Calculated properties

## inward diffusion of N at the Al/Sc-terminated Al3Sc(111) surface, the most weakly bound atom of an adsorbed layer of 4.6 N atoms/nm² (4 per cell), with the others left on the surface, from its most stable site on the surface to that up to 2.15 Å deep
r2SCAN+rVV10 on rescaled rev-vdW-DF2 geometries results
remark: not checked against measurements
overall ΔE‡ (no ZPE correction): 0.97 eV

## the reaction SiI3CH3* → SiI2CH3* + I* on Si-terminated NbSi2(10-12)
optB88-vdW//rev-vdW-DF2 results
remark: the same calculation in rev-vdW-DF2 missed its lab check; an adsorbed state has a lower form, perhaps behind a barrier
intrinsic activation energy of the surface step, from the adsorbed reactant: 0.25 eV

## near-interface H-decorated C_Si defect in the polar-face SiO₂/4H-SiC stack, 4H-SiC(0001) Si-face/SiO₂, interface no. 1, 0.8 Å on the semiconductor side
TASK results
remark: one site in one model; the passivant doesn't stay bonded at the defect; the same calculation in HSE06 missed its lab check
thermodynamic transition level ε(+1/0) relative to the 4H-SiC valence band maximum: 0.99 eV
thermodynamic transition level ε(0/-1) relative to the 4H-SiC valence band maximum: 1.33 eV

## Sn-doped polar orthorhombic HfO₂ (Pca2₁) with Sn on 25% of cation sites, cell relaxed to zero stress, single Hf₂₄Sn₈O₆₄ SQS, all units switched together via the tetragonal structure
r2SCAN+rVV10 results
remark: the tetragonal structure is distorted
saddle-point volume per cation site: 33.74 Å^3
calculated VBM–CBM gap (at the transition state): 4.01 eV

## alpha-alumina (No. 167), Al vacancy, charge 0, spin 3/2, about C3 symmetry, nucleus: Al with 6 O at 1.76 to 2.08 Å, 1.94 Å from the atom with the most spin, mean of 3 alike
DD-PBE0 on HSE06 geometries results
remark: the ground state is unsure
²⁷Al nuclear quadrupole coupling constant (NQCC): -5.98 MHz
local spin population from Voronoi analysis: -0.007 electrons

## SrCu₂Sn₂ (No. 12), crystal structure from r²SCAN, cell edges b, c, a in order of increasing length
LAK results
average Fermi velocity: 7.94 ×10⁵ m/s

## F-terminated Si(100)-(2×1), one F per dimer atom, etch step (*Si)2(*SiF)SiF + F2(g) → (*Si)2SiF2 + *SiF2 (F2 breaking the Si-Si dimer bond), cell area 1.18 nm²
r2SCAN+rVV10 results
length of the new Si-F bond in the product (shorter of two): 1.58 Å
length of the new Si-F bond in the product (longer of two): 1.58 Å

## bare W(110) slab, F atom (bonded to Mo, and to 2 W of the surface) of intact adsorbed MoF6, adsorbed at a surface density of 0.88 × 10¹⁴ per cm²
RPBE ΔSCF on r2SCAN+rVV10 geometries results
remark: not checked against measurements; partly dissociated, with a bond stretched by over 18%; at best metastable, as a reacted form is lower
F 1s binding energy plus the adsorbate-free surface's work function minus the 1s binding energy of F bonded to Mo in gaseous MoF₆: -3.40 eV

## non-crystalline In-Ga oxide of metal composition In:Ga = 1:1, Ga atom (bonded to 5 O at 1.87 to 1.99 Å), pristine, quenched model 3
LAK on r2SCAN geometries results
remark: such values missed their lab check; a learned potential made the glass
⁷¹Ga C_Q: 11.0 MHz

## dissociation of adsorbed SiBrI₃ into SiI₃* and Br* on Si-terminated t-MoSi₂(112) (tetragonal)
RPBE//rev-vdW-DF2 results
remark: the reactant is unbound in this method, so this means little
intrinsic activation energy of the surface step, from the adsorbed reactant: 0.12 eV

## acac adsorbed on Co/Si-terminated CoSi(100) precovered with 15.4 Si per nm², 1.56 nm² cell, acac: acetylacetonate
RPBE//rev-vdW-DF2 results
remark: the same calculation in rev-vdW-DF2 missed its lab check on clean surfaces; the surface itself rearranges; an adsorbed state may be short-lived; the layer is metastable
formation energy taking CH₄(g), H₂O(g) and H₂(g) as reference states: 5.91 eV

## Ge-doped polar orthorhombic ZrO₂ (Pca2₁) with Ge on 9.38% of cation sites, unstressed, a single quasi-random Zr₂₉Ge₃O₆₄ supercell, uniform P reversal in which polar and spacer layers trade places
PBEsol results
remark: the same calculation in r2SCAN+rVV10 missed its lab check; the polar phase is strongly distorted; real films switch at far lower fields
homogeneous-switching coercive field from the path's steepest slope, forward: 4.9 MV/cm
Ec,int from the path's maximum slope, backward direction: 5.1 MV/cm

## the reaction Al(CH3CH(CH2)CH3)I2* → AlI2* + CH3CH(CH2)CH3* on Al-terminated Al3Ti(110)
harmonic transition-state theory on r2SCAN+rVV10//rev-vdW-DF2 results
remark: the same calculation in rev-vdW-DF2 missed its lab check on barriers
lg(k_rev/s⁻¹) at 300 °C, site-normalised, unit coverages: 10.9
log10 of the reactive sticking coefficient at 300 °C: 0.0

## gas-phase reaction YCl3(AsH3) → YCl3 + AsH3
CCSD(T)//PBE0-D3(BJ) results
remark: not checked against measurements
bond dissociation enthalpy (BDE) at 298 K: 72.5 kJ/mol

## cubic boron arsenide, B-site Zn, q = -1, defect density 1×10²⁰ cm⁻³, without phonon-carrier scattering
HSE06 (partly with r2SCAN force constants) + T-matrix and Boltzmann transport results
remark: the same calculation in r2SCAN missed its lab check on dopants that give free carriers
LTC at 300 K with the defect modelled solely by its mass difference ΔM: 284 W/m·K
lattice thermal conductivity κL at 300 K including only the force-constant perturbation of the defect: 212 W/m·K

## H atom transfer from adsorbed SiH₂ to the Si-terminated Mo₅Si₃(110) surface, leaving SiH*
harmonic transition-state theory on r2SCAN+rVV10//rev-vdW-DF2 results
remark: the same calculation in rev-vdW-DF2 missed its lab check on barriers
decadic logarithm of the forward rate coefficient in s⁻¹ at 200 °C: 10.9
decadic logarithm of the forward rate coefficient in s⁻¹ at 300 °C: 11.2
decadic logarithm of the forward rate coefficient in s⁻¹ at 400 °C: 11.4
lg(k_rev/s⁻¹) at 300 °C, site-normalised, unit coverages: 8.0